{"formula": "β-magnesium diphosphate", "xc": "r²SCAN", "density [g/cm³]": 3.17, "energy above competing phases [meV/atom]": -20, "cohesive energy [eV/atom]": 5.49, "expt.": "Mg2P2O7 (monoclinic, P21/c): density 3.058 g/cm³"}
{"formula": "La2Li2Ge3", "sg": "No. 63", "xc": "GGA-PBE", "density [g/cm³]": 5.53, "energy above competing phases [meV/atom]": -9, "cohesive energy [eV/atom]": 4.00, "states at Fermi level [per eV per atom]": 0.19}
{"formula": "AlGa2Ru2", "sg": "No. 139", "xc": "r²SCAN", "density [g/cm³]": 8.94, "energy above competing phases [meV/atom]": 57, "cohesive energy [eV/atom]": 4.86, "states at Fermi level [per eV per atom]": 0.35}
{"formula": "Nb2CsSe4", "sg": "No. 25", "xc": "r²SCAN", "density [g/cm³]": 5.35, "energy above competing phases [meV/atom]": -28, "cohesive energy [eV/atom]": 4.60}